Calculated properties

At the HSE06 hybrid DFT level, the oxygen vacancy with an added fluorine atom near the interface of monoclinic HfO2(001) deposited on amorphous SiO2 (0.2 Å from interface 1 in m-HfO2) (remark: one site in one model; a metastable level; the defect moves or rebonds away from this site; includes a wider rearrangement of the stack; its depth differs with its charge; this method missed its lab check) shows a trap energy above the monoclinic HfO2 valence band, +1/0 transition of 4.41 eV and a trap energy above the monoclinic HfO2 valence band, 0/-1 transition of 4.39 eV.